DFT results

| crystal | space group | functional | heat of formation [eV/atom] |
|---|---|---|---|
| K2CuSbSe4 | I-4, No. 82 | hybrid DFT (HSE06) | -0.7 |
| Co2Ga2GeSb | R3m, No. 160 | DFT (PBEsol) | -0.2 |
| LiMgCdGaO4 | Pc, No. 7 | DFT (r2SCAN) | -2.1 |
| CsAgHg2Si2Te6 | P-1, No. 2 | r²SCAN+rVV10 | -0.3 |
| Sc2Pt3Bi intermetallic | P4/mmm, No. 123 | DFT (r2SCAN) | -1.0 |
| Hg5Cd12GeSe6S12 | Cm, No. 8 | r²SCAN+rVV10 | -0.6 |
| Sc2Ti19Al39 intermetallic | Pmmm, No. 47 | DFT (r2SCAN) | -0.4 |
| ordered Ga0.2Al0.8N | I-4, No. 82 | DFT (r2SCAN) | -1.4 |
| Zn5Al18O32 (zinc aluminum oxide) | R3m, No. 160 | hybrid DFT (HSE06) | -2.9 |
| LiMg2InO4 (lithium magnesium indium oxide) | Cmmm, No. 65 | r²SCAN+rVV10 | -2.5 |
| Mg5In4Ga2O8(PO4)4 | C2/m, No. 12 | r²SCAN+rVV10 | -2.5 |
| Ru3Pt intermetallic | R-3m, No. 166 | DFT (r2SCAN) | 0.0 |